Calculated properties

formula  space group  system  theory  remark  result  observed
AlMn  P4/mmm, #123  -  DFT-HSE06  -  electronic density of states near the Fermi level (within about 0.2 eV) 0.317 states/eV per atom; spin polarisation near the Fermi level -55.59 %; largest atomic spin magnetic moment 3.901 Bohr magnetons  AlMn (τ, P4/mmm): ordered moment 1.94 μB (for Mn)
AlAsIn2P2  P-3m1, #164  -  optB86b-vdW  -  electronic density of states near the Fermi level (within about 0.2 eV) 0.452 states/eV per atom  -
TiNbMo4  P-3m1  -  DFT (LDA)  -  electronic density of states near the Fermi level (within about 0.2 eV) 0.666 states/eV per atom  -
HfNb2S6  P-31m, #162  -  vdW-DF-cx  -  electronic density of states near the Fermi level (within about 0.2 eV) 0.498 states/eV per atom  -
Ru2Al3  I4/mmm  -  DFT (LDA)  -  electronic density of states near the Fermi level (within about 0.2 eV) 0.265 states/eV per atom  -
AgAu2Ga2  P-3m1, #164  -  HISS  doubtful: it relaxed to a cell whose proportions differ from the given one's by over 8%  electronic density of states near the Fermi level (within about 0.2 eV) 0.187 states/eV per atom  -
TiNbGe  P4/nmm  -  MS2  -  electronic density of states near the Fermi level (within about 0.2 eV) 0.604 states/eV per atom; relative total energy (P-62m phase taken as zero) 78.19 meV atom⁻¹  -
CGe4Si  P3m1, #156  uniaxial strain ∥ [1-100]: +0.75%  DFT-r2SCAN  -  electronic density of states near the Fermi level (within about 0.2 eV) 0.072 states/eV per atom; total energy per atom referenced to zero strain 0.444 meV atom⁻¹; uniaxial normal stress (compression negative) 1.024 GPa  -
AuBiOSe  Cmme, #67  at the lattice parameters of YAuOSe  r2SCAN+SOC  -  electronic density of states near the Fermi level (within about 0.2 eV) 0.027 states/eV per atom  -
NbPt2  Immm, #71  -1.6% biaxial strain parallel to (001)  DFT-PBEsol  -  electronic density of states near the Fermi level (within about 0.2 eV) 0.493 states/eV per atom; Fermi-surface average of vF 6.598 10⁵ m/s; total energy per atom referenced to zero strain 13.30 meV atom⁻¹; direction-averaged in-plane stress σip (positive for tension) -8.800 GPa  -
Mo2V5  I4/mmm, #139  -  LAK  -  electronic density of states near the Fermi level (within about 0.2 eV) 1.199 states/eV per atom  -
B2Ru  Pmmn, #59  -  rev-vdW-DF2  -  electronic density of states near the Fermi level (within about 0.2 eV) 0.223 states/eV per atom  -